DFT results

| formula | symmetry | system | theory | remark | ballistic conductance per unit width for a Fermi level shift of -0.2 eV [G₀/nm] | ballistic conductance per unit width for a Fermi level shift of -0.1 eV [G₀/nm] | ballistic conductance per unit width for a Fermi level shift of +0.1 eV [G₀/nm] | ballistic conductance per unit width for a Fermi level shift of +0.2 eV [G₀/nm] |
|---|---|---|---|---|---|---|---|---|
| Nb3Al | Pm-3n | free-standing 0.49 nm thick (111) film, 7 atomic layers, both faces Al-terminated, 300 K, current along [1-21] | PBEsol on rescaled r2SCAN geometries | not checked against measurements; very sensitive to the Fermi level | 3.95 | 4.21 | 2.20 | 2.62 |